Mg7Se2Te5 (R3m, no. 160) by PET-MAD-S 1.6 (machine-learned potential) -> C44 11.64 GPa, ν_H 0.338, longitudinal sound velocity v_l (polycrystalline) 3.939 km/s, isotropic aggregate V_S 1.947 km/s, Debye temperature from elastic wave velocities 206.1 K